Q: What does DFT-PBEsol give for ordered Mg0.25Zn0.75O [Pm, no. 6] (uniaxial [001] strain of -0.75%) (remark: without LO-TO splitting)?
A: The highest zone-center phonon is 550 cm⁻¹.

Task: estimate the BEEF-vdW result for Mg5Y [C2/m].
Answer: volume 25 Å³ per atom